We ran DFT-r2SCAN on a Ga atom (bonded to 5 O; 3.06 Å from the defect) at an O vacancy holding two H (charge 0; as two H on metals; the missing O was bonded to 2 In, 1 Ga and 1 Zn; nearest metals Ga at 1.8 Å, In at 2.2 Å, In at 2.3 Å, Zn at 2.3 Å and In at 3.6 Å) in amorphous phase of InGaZnO4 (270 K/ps quench) (remark: not checked against measurements; a learned potential made the glass; with the core hole its sign may differ) and found that its Ga 1s binding energy shift in the initial-state approximation, relative to the Ga mean in the pristine film is -0.36 eV and its change in the atom's initial-state Ga 1s binding energy on introducing the defect is -0.08 eV.